DFT results

r²SCAN molecular dynamics predicts that the recoil ejection of Br from the surface of monoclinic HfO2(-111) with a hydroxylated surface of 2.3 μ1-OH and 2.3 bridging OH per nm², in which 0.8 OH per nm² were replaced by Br (5.641 eV Br recoil perpendicular to and away from the surface, outermost site, 3 Br–Hf surface bonds, cell area 1.31 nm², 0 K, one run) has a magnetization integrated over the atomic spheres of the Br at 14.8 fs of 0.00 μB, a magnetization integrated over the atomic spheres of the Br at 29.8 fs of 0.00 μB, a magnetization integrated over the atomic spheres of the Br at 44.8 fs of 0.00 μB, a magnetization integrated over the atomic spheres of the Br at 61.3 fs of 0.00 μB and a magnetization integrated over the atomic spheres of the Br at 79.3 fs of 0.00 μB.